First-principles data

CdKAs (P4/nmm, tetragonal), temperature: 300 | r²SCAN | lattice thermal conductivity along c at 300 K by the Boltzmann equation in r2SCAN 0.99 W/(m K)
BaLiSb (P6_3/mmc, hexagonal), temperature: 300 | r²SCAN | lattice thermal conductivity along c at 300 K by the Boltzmann equation in r2SCAN 3.16 W/(m K)
Bi2Mg2Ba (P-3m1, trigonal), temperature: 300 | r²SCAN | lattice thermal conductivity along c at 300 K by the Boltzmann equation in r2SCAN 6.17 W/(m K)
Cu2CdSiSe4 (Pmn21), temperature: 300 | r2SCAN+rVV10 | lattice thermal conductivity along c at 300 K by the Boltzmann equation in r2SCAN 3.18 W/(m K)